DFT results

Crystal & System & Functional & Closest-contact distance r_min from adsorbate H to inhibitor H [Å] & Height of the precursor Ru atom above the topmost heavy atom of the undisturbed layer [Å] & net charge of the adsorbed molecule by Bader charge analysis [e] \\
\hline
Cu (111), bare & (1-ethyl-1,4-cyclohexadiene)(ethylbenzene)ruthenium adsorbed on a full inhibitor layer of aniline (bound by aniline → C6H6N* + ½ H2; 5.4 per nm²), 1.48 nm² periodic slab model & r2SCAN+rVV10 & 2.15 & 4.1 & 0.02 \\